First-principles data

Ni<sub>4</sub>PtMn (space group #65), +1.5% uniaxial strain along [100] by r2SCAN -> lattice parameter a 3.694 Å, b-axis length 10.66 Å, cell parameter along the c axis 3.642 Å, crystallographic density D<sub>x</sub> 11.22 g/cm3, average nearest-neighbor distance 2.493 Å, shortest bond length from Pt to its first coordination sphere 2.592 Å
CdLiRbS<sub>2</sub> (space group #119) by HSE06 -> computed min. direct gap 3.041 eV
Al<sub>6</sub>Zn<sub>2</sub>Ni (space group #189) by OFR2 -> density of electronic states g(E) within roughly 0.2 eV on either side of the Fermi level 0.294 states/eV per atom
GaInBP<sub>3</sub> (space group #156), +0.5% biaxial strain in the (0001) plane by HSE06 -> computed min. direct gap 0.875 eV, E<sub>strain</sub> 0.507 meV/atom, ⟨σ<sub>∥</sub>⟩ (tension positive) 0.899 GPa
Cu<sub>2</sub>Ni<sub>3</sub>Ge (space group #65) by HSE06 -> bulk modulus K 171 GPa
ZnInGaSe3Te (space group P1) by rMGGAC -> computed E<sub>gap</sub> 2.33 eV
AgCuZn2 (space group P63/mmc) by r2SCAN -> density of electronic states g(E) within roughly 0.2 eV on either side of the Fermi level 0.348 states/eV per atom
C40 TaSi<sub>2</sub> by LDA -> density of electronic states g(E) within roughly 0.2 eV on either side of the Fermi level 0.340 states/eV per atom